Computed values

amorphous SiO2/HfO2 with an oxide layer of 75% C and 25% Sc
functional: r²SCAN
remark: a learned potential made the glass
thickness increase: 3.38 Å
ΔE per cation vs. crystalline oxide: -0.019 eV

a-SiO2/a-HfO2 interface with Gd–Po oxide interlayer (cation ratio 50:50)
functional: r²SCAN
remark: a learned potential made the glass
thickness increase: 2.88 Å
ΔE per cation vs. crystalline oxide: -0.103 eV

a-SiO2/a-HfO2 interface with Ta–Po oxide interlayer (cation ratio 75:25)
functional: r²SCAN
remark: a learned potential made the glass
thickness increase: 3.25 Å
ΔE per cation vs. crystalline oxide: 0.138 eV

a-SiO2/a-HfO2 interface with P–Sr oxide interlayer (cation ratio 50:50)
functional: r²SCAN
remark: a learned potential made the glass
thickness increase: 3.15 Å
ΔE per cation vs. crystalline oxide: -1.48 eV

a-SiO2/a-HfO2 interface with Sr–In oxide interlayer (cation ratio 75:25)
functional: r²SCAN
remark: a learned potential made the glass
thickness increase: 2.46 Å
ΔE per cation vs. crystalline oxide: -0.773 eV

a-SiO2/a-HfO2 interface with Ge–Po oxide interlayer (cation ratio 50:50)
functional: r²SCAN
remark: a learned potential made the glass
thickness increase: 2.93 Å
ΔE per cation vs. crystalline oxide: 0.125 eV

a-SiO2/a-HfO2 interface with Ho–Ga oxide interlayer (cation ratio 75:25)
functional: r²SCAN
remark: a learned potential made the glass
thickness increase: 2.37 Å
ΔE per cation vs. crystalline oxide: 0.041 eV

amorphous SiO2/HfO2 with an oxide layer of Ce
functional: r²SCAN
remark: a learned potential made the glass
thickness increase: 2.98 Å
ΔE per cation vs. crystalline oxide: 0.513 eV

a-SiO2/a-HfO2 interface with Ba–Gd oxide interlayer (cation ratio 50:50)
functional: r²SCAN
remark: a learned potential made the glass
thickness increase: 2.92 Å
ΔE per cation vs. crystalline oxide: -0.864 eV

amorphous SiO2/HfO2 with an oxide layer of 75% P and 25% Zr
functional: r²SCAN
remark: a learned potential made the glass
thickness increase: 3.62 Å
ΔE per cation vs. crystalline oxide: -0.534 eV

amorphous SiO2/HfO2 with an oxide layer of 75% Po and 25% Sr
functional: r²SCAN
remark: a learned potential made the glass
thickness increase: 3.00 Å
ΔE per cation vs. crystalline oxide: -0.416 eV

amorphous SiO2/HfO2 with a dipole layer of Pb oxide
functional: r²SCAN
remark: a learned potential made the glass
thickness increase: 3.10 Å
ΔE per cation vs. crystalline oxide: -0.447 eV

a-SiO2/a-HfO2 interface with Ho–Sc oxide interlayer (cation ratio 75:25)
functional: r²SCAN
remark: a learned potential made the glass
thickness increase: 2.36 Å
ΔE per cation vs. crystalline oxide: 0.040 eV

amorphous SiO2/HfO2 with a dipole layer of Dy oxide
functional: r²SCAN
remark: a learned potential made the glass
thickness increase: 2.50 Å
ΔE per cation vs. crystalline oxide: -0.064 eV

a-SiO2/a-HfO2 interface with Nd–Ge oxide interlayer (cation ratio 75:25)
functional: r²SCAN
remark: a learned potential made the glass
thickness increase: 2.70 Å
ΔE per cation vs. crystalline oxide: -0.302 eV

amorphous SiO2/HfO2 with an oxide layer of 75% Cs and 25% Sc
functional: r²SCAN
remark: a learned potential made the glass
thickness increase: 3.47 Å
ΔE per cation vs. crystalline oxide: -1.26 eV